Simulation summary

W2MoSi6 [Fmmm, no. 69] by GGA-PBEsol → mean density of states in a window of roughly ±0.4 eV centred on EF 0.128 states/eV per atom
NbWV2O8 [Cmm2, no. 35], Nb_{V}[0] center (site 2 of 2), cell size N_atoms = 24 by GGA-PBEsol → mean density of states in a window of roughly ±0.4 eV centred on EF 0.408 states/eV per atom, spin polarization ratio near the Fermi energy 16.46 %, total magnetic moment per cell 4.419 μB, largest single-site spin moment (m_max) 1.653 μB
CuHfTiSb3 [Pmm2, no. 25], Cu_{i}[0] center, cell size N_atoms = 24 by GGA-PBEsol → mean density of states in a window of roughly ±0.4 eV centred on EF 0.599 states/eV per atom
TiNbAlC [P-3m1, no. 164] by GGA-PBEsol → mean density of states in a window of roughly ±0.4 eV centred on EF 0.340 states/eV per atom
LaMn2Si2 [I4/mmm, no. 139], Ga_{Si} center, on 1 of 10 sublattice sites by GGA-PBE → mean density of states in a window of roughly ±0.4 eV centred on EF 0.715 states/eV per atom, spin polarization ratio near the Fermi energy -25.16 %, total magnetic moment per cell 18.55 μB, largest single-site spin moment (m_max) 2.037 μB
Ti7Nb3Si6 [P-62m, no. 189] by r²SCAN → mean density of states in a window of roughly ±0.4 eV centred on EF 0.792 states/eV per atom
TaCd3 [P4/mmm, no. 123], Ti_{Ta} center, (001)-oriented, in-plane biaxial strain of +0.5%, 1 of 8 sites doped by GGA-PBEsol → mean density of states in a window of roughly ±0.4 eV centred on EF 0.440 states/eV per atom
FeB-type TiSi [Pnma], As substituting for Si, 1 in 16 by GGA-PBE → mean density of states in a window of roughly ±0.4 eV centred on EF 0.430 states/eV per atom
MgSi [P-1], Zn substituting for Mg (site 2 of 3), 1 in 18 by GGA-PBE → mean density of states in a window of roughly ±0.4 eV centred on EF 0.244 states/eV per atom
TaMoN2 [P-6, no. 174] by r²SCAN (remark: doubtful: the average over energy may be far from the value at the Fermi level itself, and can even change the other way) → mean density of states in a window of roughly ±0.4 eV centred on EF 0.440 states/eV per atom
Cd4Mg2S3Se3 [P-3m1, no. 164], Br_{S} center (next to 6 Mg), on 1 of 9 sublattice sites by GGA-PBE → mean density of states in a window of roughly ±0.4 eV centred on EF 0.055 states/eV per atom
NbMoS2Se2 [P3m1, no. 156], Sb_{Mo} center, on 1 of 4 sublattice sites by GGA-PBE → mean density of states in a window of roughly ±0.4 eV centred on EF 0.486 states/eV per atom
Ti2TaMoC4 [Cm] by LDA → mean density of states in a window of roughly ±0.4 eV centred on EF 0.366 states/eV per atom
Ge2Si3C3Sn2 [P3m1, no. 156], Al_{Ge} center (4-fold site), doped with 16.7% aluminum by LAK → mean density of states in a window of roughly ±0.4 eV centred on EF 0.073 states/eV per atom
GeSi3C3Sn [P3m1, no. 156] by GFN1-xTB (tight binding) → mean density of states in a window of roughly ±0.4 eV centred on EF 0.097 states/eV per atom
TiPdGe [P31m] by GGA-PBE → mean density of states in a window of roughly ±0.4 eV centred on EF 0.632 states/eV per atom